Calculated properties

- gaseous Ti(OH): r2SCAN-D4//PBE0-D3(BJ) (remark: a ground state's spin is unsure) energy of the broken-symmetry doublet relative to the quartet 33.9 kJ/mol
- gaseous WI3: ωB97M(2)//PBE0-D3(BJ) energy of the broken-symmetry doublet relative to the quartet 59.2 kJ/mol
- gaseous Mo(acac)3, acac: acetylacetonate: ωB97M-V//PBE0-D3(BJ) energy of the broken-symmetry doublet relative to the quartet 63.4 kJ/mol
- gaseous RhF6: ωB97M(2)//PBE0-D3(BJ) energy of the broken-symmetry doublet relative to the quartet 42.1 kJ/mol
- gaseous VBr2: ωB97M(2)//PBE0-D3(BJ) energy of the broken-symmetry doublet relative to the quartet 80.4 kJ/mol
- gaseous TiI: r2SCAN-D4//PBE0-D3(BJ) energy of the broken-symmetry doublet relative to the quartet 59.2 kJ/mol
- gaseous VI2: ωB97M(2)//PBE0-D3(BJ) energy of the broken-symmetry doublet relative to the quartet 81.4 kJ/mol
- gaseous Cr(dmap)3, dmap: 1-dimethylamino-2-propoxo: ωB97M-V//PBE0-D3(BJ) energy of the broken-symmetry doublet relative to the quartet 77.4 kJ/mol